Calculated properties

With r2SCAN, we obtain for Sr2MgPt4Si3 (P-4m2) an imaginary dielectric function ε$_2$ (interband only) at 0.5 eV of 84, an imaginary dielectric function ε$_2$ (interband only) at 0.75 eV of 50, an imaginary dielectric function ε$_2$ (interband only) at 1 eV of 30, an imaginary dielectric function ε$_2$ (interband only) at 1.25 eV of 20, an imaginary dielectric function ε$_2$ (interband only) at 1.5 eV of 16 and an imaginary dielectric function ε$_2$ (interband only) at 2 eV of 10.
With r2SCAN, we obtain for VMoP (Pnma) an imaginary dielectric function ε$_2$ (interband only) at 3 eV of 18 and an imaginary dielectric function ε$_2$ (interband only) at 5 eV of 8.3.
Calculations on La$_4$AsP$_3$ (Cmmm, No. 65) with r2SCAN+rVV10 yield an imaginary dielectric function ε$_2$ (interband only) at 3 eV of 7.8 and an imaginary dielectric function ε$_2$ (interband only) at 5 eV of 7.0.
With r2SCAN, we obtain for Li$_3$Cu$_4$Ga$_2$ (P$\bar{3}$m1, No. 164) an imaginary dielectric function ε$_2$ (interband only) at 0.5 eV of 100, an imaginary dielectric function ε$_2$ (interband only) at 0.75 eV of 39, an imaginary dielectric function ε$_2$ (interband only) at 1 eV of 21, an imaginary dielectric function ε$_2$ (interband only) at 1.25 eV of 14, an imaginary dielectric function ε$_2$ (interband only) at 1.5 eV of 9.4 and an imaginary dielectric function ε$_2$ (interband only) at 2 eV of 3.2.
Calculations on Sc3Mg3PtSi2 (P-62m) with r2SCAN yield an imaginary dielectric function ε$_2$ (interband only) at 0.5 eV of 29, an imaginary dielectric function ε$_2$ (interband only) at 0.75 eV of 32, an imaginary dielectric function ε$_2$ (interband only) at 1 eV of 32, an imaginary dielectric function ε$_2$ (interband only) at 1.25 eV of 21, an imaginary dielectric function ε$_2$ (interband only) at 1.5 eV of 26 and an imaginary dielectric function ε$_2$ (interband only) at 2 eV of 15.
Calculations on LaAu$_2$Ge$_2$ (P4/nmm, No. 129) with r2SCAN yield an imaginary dielectric function ε$_2$ (interband only) at 3 eV of 13 and an imaginary dielectric function ε$_2$ (interband only) at 5 eV of 7.0.
With r2SCAN, we obtain for Sr$_2$Sc$_2$Sn$_2$O (I4/mmm, No. 139) an imaginary dielectric function ε$_2$ (interband only) at 3 eV of 10 and an imaginary dielectric function ε$_2$ (interband only) at 5 eV of 5.2.
With r2SCAN, we obtain for Sr$_3$Cu$_2$P$_4$ (C2/m, No. 12) an imaginary dielectric function ε$_2$ (interband only) at 0.5 eV of 30, an imaginary dielectric function ε$_2$ (interband only) at 0.75 eV of 25, an imaginary dielectric function ε$_2$ (interband only) at 1 eV of 19, an imaginary dielectric function ε$_2$ (interband only) at 1.25 eV of 7.7, an imaginary dielectric function ε$_2$ (interband only) at 1.5 eV of 5.6 and an imaginary dielectric function ε$_2$ (interband only) at 2 eV of 9.4.